compound & symmetry & functional & result \\
\hline
CdHf(BO3)2 & R-3 & r2SCAN+SOC & valence spin splitting 0.00 meV; valence spin splitting coefficient α 0.00 eV Å; conduction spin splitting 0.00 meV; conduction spin splitting coefficient α 0.00 eV Å \\
CaP2Sn2 & P63/mmc & r2SCAN+rVV10 & volume 28.7 Å³ per atom \\
Fr3HI2 & P-3m1 & r2SCAN+rVV10 shifted to the HSE06 gap & refractive index at 589 nm (across c) 1.78; refractive index at 589 nm (along c) 1.81 \\
La2MnZrS6 & P21/c & r2SCAN & bulk over shear modulus 2.22; longitudinal sound speed 5.16 km/s; transverse sound speed 2.74 km/s; mean sound speed 3.06 km/s; Debye temperature 322 K; minimum lattice thermal conductivity 0.74 W/(m K) \\
CoIr2Mn & I-4m2 & r2SCAN & largest spin moment within a sphere 3.43 μB \\
CaPt2In7 & I4/mmm & r2SCAN & mean Bader basin volume (Ca) 14.6 Å³; mean Bader basin volume (Pt) 25.5 Å³; mean Bader basin volume (In) 24.5 Å³ \\
C10H6Br2O2S3 & P-1 & r2SCAN+rVV10 shifted to the HSE06 gap & refractive index at long wavelengths 1.92; electronic permittivity 3.70; refractive index at 589 nm 2.01; birefringence at long wavelengths 0.455; birefringence at 589 nm 0.573; Abbe number 13 \\
Co2RhSe12Ta4 & C2/m & r2SCAN+rVV10 & plasma frequency 1.80 eV; rms Fermi velocity 4.23 ×10⁵ m/s; resistivity times mean free path 71.2 ×10⁻¹⁶ Ω m²; lowest plasma frequency 0.41 eV; highest plasma frequency 3.06 eV; resistivity times mean free path along best axis 25.5 ×10⁻¹⁶ Ω m² \\
Sr11LaFe6Mo6O36 & P1 & r2SCAN+U & mean electron mass 2.00 electron masses \\
Cl8Co2CsPb & R-3 & r2SCAN+U+rVV10 & sizes of spin moments (with spin-orbit coupling, Co) 2.60 μB; net spin moment (with spin-orbit coupling) 6.62 μB per formula unit \\
RbLiSO3·2H2O & Cm & r2SCAN & distance to the next valence band 0.93 eV \\
Ag3(AsO4)2 & P21/c & r2SCAN & electrons per atom (filled shells, O 2p) 5.0; band centre from the valence band top (filled shells, O 2p) -3.36 eV \\